{"formula": "Pt2Co3NiCu6", "sg": "Cm", "xc": "EAM (force field)", "bulk modulus [GPa]": 168}
{"formula": "Ba₈Sr₆Ir", "sg": "#148", "xc": "DFT (PBEsol)", "bulk modulus [GPa]": 11}
{"formula": "Ta2CrWN2", "sg": "P4mm", "xc": "MACE-MPA-0 (machine-learned potential)", "bulk modulus [GPa]": 294}
{"formula": "Cs₄CdFeF₈", "sg": "#65", "xc": "DFT (PBEsol)", "bulk modulus [GPa]": 34}
{"formula": "Hf₂TiMoN₂", "sg": "#38", "xc": "PET-OMAD-S (machine-learned potential)", "bulk modulus [GPa]": 217}
{"formula": "Sc₄Ga₂O", "sg": "#139", "xc": "DFT (PBEsol)", "bulk modulus [GPa]": 94}
{"formula": "La3UAs4", "sg": "Pm-3m", "xc": "DFT (PBEsol)", "bulk modulus [GPa]": 75}
{"formula": "In₇AlP₈", "sg": "#42", "xc": "PET-OMat-S+D3(BJ) (machine-learned potential)", "bulk modulus [GPa]": 68}
{"formula": "La₂Au₂CuPt₃", "sg": "#8", "xc": "PET-MAD-S 1.6 (machine-learned potential)", "bulk modulus [GPa]": 106}
{"formula": "WTi₃O₈", "sg": "#71", "xc": "DFT (PBEsol)", "remark": "doubtful", "bulk modulus [GPa]": 234}
{"formula": "Ca₂PtAu", "sg": "#11", "xc": "DFT (PBEsol)", "bulk modulus [GPa]": 61}
{"formula": "Mg2Zn3S3O2", "sg": "P1", "xc": "DFT (r2SCAN)", "bulk modulus [GPa]": 91}
{"formula": "Cu₂In₂S₃Te", "sg": "#5", "xc": "DFT (PBEsol)", "bulk modulus [GPa]": 68}
{"formula": "La₅RuSn₂", "sg": "#55", "xc": "DFT (PBEsol)", "bulk modulus [GPa]": 53}
{"formula": "BaLaSb", "sg": "#139", "xc": "DFT (r2SCAN)", "bulk modulus [GPa]": 34}
{"formula": "Li₃Al₂GaO₆", "sg": "#12", "xc": "SevenNet-0 (machine-learned potential)", "bulk modulus [GPa]": 127}
{"formula": "V₃Mo₈", "sg": "#12", "xc": "DFT (PBEsol)", "bulk modulus [GPa]": 261}
{"formula": "Co2Pt2Cu", "sg": "Imm2", "xc": "EAM (force field)", "bulk modulus [GPa]": 194}
{"formula": "Y₃Co₂Zn", "sg": "#123", "xc": "PET-OMat-S (machine-learned potential)", "bulk modulus [GPa]": 69}
{"formula": "TaTi₂Cr₃P₃", "sg": "#38", "xc": "PET-OMat-S (machine-learned potential)", "bulk modulus [GPa]": 210}
{"formula": "CoNiCuAl₂", "sg": "#156", "xc": "DFT (PBEsol)", "bulk modulus [GPa]": 149}
{"formula": "K₄FeOsRu₂O₁₂", "sg": "#160", "xc": "PET-OMat-S (machine-learned potential)", "bulk modulus [GPa]": 138}
{"formula": "Mn₃Ir₃Co₃Pb₂Si", "sg": "#44", "xc": "DFT (r2SCAN)", "bulk modulus [GPa]": 172}
{"formula": "CdIn₂SnAs₄", "sg": "#121", "xc": "PET-OMat-S (machine-learned potential)", "bulk modulus [GPa]": 46}